Computed values

| Crystal | Space group | Case | Theory | Largest shift of a host atom [Å] |
|---|---|---|---|---|
| Sn3GeO8 | Immm | neutral O interstitial, 24-atom cell | PBEsol | 0.705 |
| Pt1 Sn4 | C2/c | point defect Vac(Sn)^0, 30 atoms/cell | r²SCAN | 0.238 |
| galena (PbS) | Fm-3m | point defect S(i)^0, 32 atoms/cell | PBEsol | 0.997 |
| anti-NiAs-type NbN | - | point defect N(i)^0, 36 atoms/cell | PBEsol | 0.641 |
| Ga2 In1 O6 Sc1 | P-3m1 | point defect Sc(i)^0, 30 atoms/cell | PBEsol | 0.408 |
| MgCd3Se2Te2 | Pm | neutral Te interstitial, 32-atom cell | PBEsol | 1.428 |
| Ag1 Ir1 Si2 | Pmn21 | point defect Si(i)^0, 32 atoms/cell | PBEsol | 1.251 |
| Ge7 Pb1 | P3m1 | point defect Ge(i)^0, 32 atoms/cell | PBE | 1.890 |
| C4 Ti7 W1 | R3m | point defect C(i)^0, 24 atoms/cell | r²SCAN | 0.058 |
| Al3 As1 P2 | P1 | point defect Al(i)^0, 24 atoms/cell | PBE | 0.174 |
| Ba1 O6 Sr1 Ti2 | Amm2 | point defect O(i)^0, 30 atoms/cell | PBE | 0.956 |
| Au | - | point defect C(i)^0, 27 atoms/cell | PBEsol | 0.098 |